Simulation summary

We ran r²SCAN+rVV10 on rescaled r²SCAN geometries on Br trapped at a vacancy of Al in OsAl (Pm-3m) (remark: not checked against measurements; the small cell strains the interstitial, raising its energy; the lone vacancy reconstructs, with one Os atom moved from its own site to a site of Al) and found that its log₁₀(N_vac/N_host) for a trapped Br fraction of 0.5 at T = 100 °C is -82.2, its log₁₀(N_vac/N_host) for a trapped Br fraction of 0.5 at T = 400 °C is -45.5 and its log₁₀(N_vac/N_host) for a trapped Br fraction of 0.5 at T = 800 °C is -28.5.